TlV$_3$O$_8$ in P2$_1$/m was studied in Slack's formula on r2SCAN's elastic constants, where its lattice thermal conductivity at 300 K by Slack's formula equals 0.4 W/(m K). AlSiCN in P3m1 was studied in Slack's formula on r2SCAN's elastic constants, where its lattice thermal conductivity at 300 K by Slack's formula equals 126.9 W/(m K). AgHg$_2$BS$_4$ in Pmn2$_1$ was studied in Slack's formula on r2SCAN's elastic constants, where its lattice thermal conductivity at 300 K by Slack's formula equals 0.8 W/(m K). Lu$_2$O$_2$(O$_2$) in C2/m was studied in Slack's formula on r2SCAN's elastic constants, where its lattice thermal conductivity at 300 K by Slack's formula equals 10.6 W/(m K).